{"formula": "Sc2CuS2Te2O14", "sg": "P-1", "xc": "DFT-r2SCAN", "formation energy [eV/atom]": -1.97}
{"formula": "orthorhombic YAgS2", "sg": "No. 62", "case": "neutral Y vacancy, vs. pure elements, 32 atoms/cell", "xc": "DFT (LDA)", "remark": "doubtful: it includes the strain energy of another functional's geometry", "formation energy [eV]": 8.06}
{"formula": "monoclinic MgCu2SiS2Se2", "sg": "No. 5", "case": "N substitutional on S, 1 out of 8", "xc": "DFT-HSE06", "remark": "doubtful", "net spin moment of the cell [μB]": 0.499, "largest spin moment on one atom [μB]": 0.140}
{"formula": "monoclinic CaTiF6", "sg": "No. 12", "case": "(100) surface plane, film thickness 12.3 Å", "xc": "DFT-HSE06", "calculated band gap [eV]": 6.83}
{"formula": "tetragonal MgAg2Cu", "sg": "No. 139", "case": "(100) surface plane, film thickness 4.0 Å", "xc": "DFT-HSE06", "calculated band gap [eV]": 0.00}
{"formula": "Sr2Zn4GeSi3", "sg": "P-4m2", "case": "neutral H interstitial, 30-atom cell, from the pure elements", "xc": "SevenNet-l3i5 (machine-learned potential)", "formation energy [eV]": 0.41}
{"formula": "trigonal Hf2CrN3", "sg": "No. 164", "case": "Al substitutional on Cr, 1 out of 8", "xc": "PET-OMat-S (machine-learned potential)", "substitution energy [eV]": -0.88}
{"formula": "rutile SnO2", "sg": "P42/mnm", "xc": "DFT-PBEsol", "mean electron effective mass [m_e]": 0.18, "measured": "electron mass = 0.3 m_e (density-of-states)"}